Computed values

Se for Si in plane 1 (site 3, with 6 Ti and 2 Si as neighbours) at a contact of amorphous Ti0.50Si0.50 on Si, sample 11 by HSE06+SOC => segregation energy from the bulk -2.15 eV, shift of the electron barrier -0.0411 eV
Si/amorphous Ti₀.₅₀Si₀.₅₀ interface (sample 15) with B in place of Si at site 4 of layer 2 (neighboring atoms: 1 Ti and 4 Si) by r²SCAN (our DFT code, on VASP's structure) => segregation energy from the bulk -0.261 eV, shift of the electron barrier 0.212 eV